{"formula": "HfTi4S4Se6", "sg": "P3m1, #156", "case": "uniaxially strained by -1.2% along [1-100]", "xc": "HSE06+D3(BJ)", "mean density of states in a window of roughly ±0.4 eV centred on E_F [states/eV per atom]": 0.168, "strain energy per atom [meV/atom]": 1.227, "longitudinal stress in uniaxial tension (+) or compression (−) [GPa]": -1.702}
{"formula": "Ni3Ag2AuIn6", "sg": "R-3, #148", "xc": "DFT-PBEsol", "mean density of states in a window of roughly ±0.4 eV centred on E_F [states/eV per atom]": 0.471, "shear modulus (VRH average) [GPa]": 25.85, "VRH-averaged elastic modulus E [GPa]": 70.92, "highest zone-center phonon frequency of the computed cell [cm-1]": 228.8, "formation energy referenced to the P-3m1 phases of NiAuIn2 and NiAgIn2 [meV/atom]": 0.817, "Poisson's ratio (Hill)": 0.372}